ωB97M-V/SMD//B3LYP-D4 predicts that Si–Si bond cleavage in the silicon cluster model SiH(SiH₃)₂-SiH₃ by HF with HCl in aqueous solution (1 M pre-complexed etchant, +3 explicit H2O, direct reaction, no adduct formed) (remark: this method missed its lab check) has a G(reactant complex) − G(separated reactants) at 25 °C of 27.9 kJ mol⁻¹, an activation free energy with respect to the isolated reactants at 25 °C (Si–Si scission with Si–F formation and 2 H transfers) of 129.5 kJ mol⁻¹ and a Gibbs free energy change from the separated reactants to the product complex at 25 °C of -54.8 kJ mol⁻¹. ωB97M-V/SMD//B3LYP-D4 predicts that the aqueous cleavage of the Si-O bond of Si(OH)3-OSiH3 (a cluster model of SiO2) by OH⁻ (3 further explicit waters, etchant at 1 mol/L, associative path) (remark: this method missed its lab check) has a G(reactant complex) − G(separated reactants) at 25 °C of -18.0 kJ mol⁻¹, a ΔG_TS1 referenced to the separate reactants (Si–O bond making and H transfer, T = 25 °C) of 37.4 kJ mol⁻¹, a Gibbs free energy of the intermediate (adduct) relative to the separated reactants at 25 °C of 5.5 kJ mol⁻¹, a Gibbs free energy of TS2 (Si–O bond cleavage) relative to the separated reactants at 25 °C of 27.5 kJ mol⁻¹ and a Gibbs free energy change from the separated reactants to the product complex at 25 °C of -14.0 kJ mol⁻¹. ωB97M-V/C-PCM//B3LYP-D4 gives the aqueous cleavage of the Si-H bond of Si(OSiH3)3-H (a cluster model of silicon's native oxide) by two HF (3 additional explicit water molecules, 1 M preassociated etchant, associative pathway) (remark: this method missed its lab check) a G(reactant complex) − G(separated reactants) at 25 °C of 47.4 kJ mol⁻¹, a ΔG_TS1 vs. isolated reactants (Si–F bond making plus 2 H transfers, T = 25 °C) of 81.7 kJ mol⁻¹, a Gibbs free energy of the intermediate (adduct) relative to the separated reactants at 25 °C of 69.9 kJ mol⁻¹, a G(TS2) − G(separated reactants) for Si–H cleavage with 2 H transfers at 25 °C of 105.8 kJ mol⁻¹ and a Gibbs free energy change from the separated reactants to the product complex at 25 °C of -57.8 kJ mol⁻¹. ωB97M-V/SMD//B3LYP-D4 predicts that the aqueous cleavage of the Si-Sn bond of Si(OH)3-SnH3 (a cluster model of SiGeSn) by water (3 further explicit waters, in pure water, associative path) (remark: this method missed its lab check) has a G(reactant complex) − G(separated reactants) at 25 °C of 10.4 kJ mol⁻¹, a ΔG‡(TS1) vs. separated reactants (Si–O formation, 25 °C) of 54.1 kJ mol⁻¹, a free energy of intermediate 1 (adduct) at 25 °C with respect to the separated reactants of 48.8 kJ mol⁻¹, a Gibbs free energy of TS2 (Si–Sn bond cleavage) relative to the separated reactants at 25 °C of 59.0 kJ mol⁻¹, a relative Gibbs energy ΔG of INT2 (bond cleaved, incoming group bound to the central atom, 25 °C, separated reactants as zero) of 32.6 kJ mol⁻¹ and a relative Gibbs energy of the third transition state (Si-O bond formation, 25 °C, separated reactants = 0) of 49.5 kJ mol⁻¹.